DFT results

formula; space group; theory; theoretical band gap [eV]
Mg3PtAl3Ge2; P-62m; HSE; 0.00